First-principles data

Q: What does BEEF-vdW give for a substitutional Hf impurity at the Y site (next to 12 Si) in yttrium platinum silicide Y2PtSi3 (space group P6/mmm) (1/8 substitution) (remark: doubtful)?
A: The ΔE_sub is 1.34 eV.

Q: What does MACE-MPA-0 (machine-learned potential) give for a neutral Cu-on-Sb antisite defect in europium copper antimonide EuCuSb (space group P63/mmc) (supercell size: 24 atoms, reference: pure elements)?
A: The E_form is 2.40 eV.

Task: estimate the HSE result for a V4N2PAs(11-20) slab (space group P-6m2) (film 7.5 angstroms in thickness).
Answer: calculated band gap E_g 0.00 eV

Task: estimate the r²SCAN result for CsKCuBrCl6 (space group I-4m2).
Answer: formation energy per atom -1.18 eV atom⁻¹

Q: What does GGA-PBEsol give for ScRu2Ga2 (space group P4/mbm) (remark: without LO-TO splitting)?
A: The highest Γ-point phonon frequency is 301 cm⁻¹.

Q: What does HSE give for a neutral Ga vacancy defect (site 2 of 3) in Sr-Ga compound Sr2Ga3 (space group Cmcm) (50-atom supercell)?
A: The D(E) averaged from about 0.4 eV below to about 0.4 eV above E_F is 0.431 states/eV per atom.

Q: What does vdW-DF give for a substitutional As impurity at the O site in pyrite-type iridium(IV) oxide (1/16 substitution)?
A: The D(E) averaged from about 0.4 eV below to about 0.4 eV above E_F is 0.600 states/eV per atom.

Task: estimate the HSE result for the lithium copper chloride LiCu3Cl4 (space group I-42m).
Answer: cell volume per atom 20.3 Å³ per atom